Simulation summary

formula, case, functional, remark, result
Zn-substituted 3C-SiC (F-43m) at a doping level of 3.0×10²¹ atoms/cm³ (6.25% of Si lattice positions), "without spin-orbit coupling, periodic arrangement of neutral dopant atoms, undoped bulk r2SCAN cell dimensions", LAK on r2SCAN geometries, not checked against measurements; its carriers are neither clearly free nor bound; the valence band edge is ill-defined, "theoretical mean energy of the lowest minority-spin impurity band in the gap above the valence band edge 0.14 eV; theoretical minimum energy of the lowest spin-minority impurity band in the band gap, measured from the valence band maximum -0.03 eV; theoretical E_top − E_VBM of the lowest minority-spin in-gap impurity band 0.76 eV; occupancy of the lowest minority-spin impurity band in the band gap 87 %; Zn contribution to the lowest impurity band within the band gap, minority-spin channel 21 %; contribution of the neighbors of Zn to the lowest minority-spin impurity band in the gap 44 %"
"InAlP2:C (P-4m2, [C] = 6.8×10²⁰ cm⁻³, 6.25% of In sites)", "ordered-alloy crystal, periodically repeated neutral dopant, fixed undoped r2SCAN cell, mirror-only (m) site, no spin–orbit coupling", TASK on r2SCAN geometries, "not checked against measurements; another form is close in energy, and other methods may prefer it", "theoretical mean energy of the lowest minority-spin impurity band in the gap above the valence band edge 1.67 eV; theoretical minimum energy of the lowest spin-minority impurity band in the band gap, measured from the valence band maximum 1.59 eV; theoretical E_top − E_VBM of the lowest minority-spin in-gap impurity band 1.71 eV; occupancy of the lowest minority-spin impurity band in the band gap 0.0 %; C contribution to the lowest impurity band within the band gap, minority-spin channel 37 %; contribution of the neighbors of C to the lowest minority-spin impurity band in the gap 22 %"